Calculated properties

r2SCAN on HSE06 geometries predicts that a Vac_O-Vac_O pair in β-Ga2O3 (C2/m, #12) (charge +1, spin 1/2, on the O site with 3 Ga at a mean 1.91 Å and the O site with 3 Ga at a mean 1.87 Å, about C1 symmetry, nucleus: Ga with 5 O at 1.90 to 2.03 Å, 3.57 Å from the atom with the most spin) (remark: this charge is never the stable one; the isotropic part lacks core polarization; in a test radical the isotropic part was over 25% off the all-electron value) has an isotropic ⁶⁹Ga hyperfine coupling a of 208 MHz and an axial ⁶⁹Ga hyperfine coupling b (A∥ = a + 2b) of 11.5 MHz. r2SCAN on HSE06 geometries predicts that Fe on Ga's site next to interstitial F in wurtzite GaN (P63mc) (charge -1, spin 5/2, about Cs symmetry, nucleus: Ga with 4 N at 1.94 to 1.96 Å, 3.2 Å from the atom with the most spin, mean of 3 alike) (remark: the isotropic part lacks core polarization; in a test radical the isotropic part was over 25% off the all-electron value) has an isotropic ⁶⁹Ga hyperfine coupling a of 7.85 MHz and an axial ⁶⁹Ga hyperfine coupling b (A∥ = a + 2b) of 0.95 MHz.